DFT-PBEsol run on VPd₅ (space group Cmmm, no. 65), (010) face, 11.4 Å film finished: calculated band-gap energy = 0.00 eV
DFT-PBEsol run on SrScCuTe₃ (space group P2₁/m, no. 11), (010) face, 10.5 Å film finished: conduction band minimum below the vacuum level = 4.05 eV
DFT-r2SCAN run on rock-salt NdP, (001) face, 11.5 Å film (remark: doubtful: the cell isn't fully relaxed) finished: conduction band minimum below the vacuum level = 3.91 eV
BLYP run on BaPd₂Ge (space group P6₃/mmc, no. 194), (112̄0) face, 6.6 Å film finished: mean density of states in a window of roughly ±0.2 eV centred on E_F = 0.686 states/eV per atom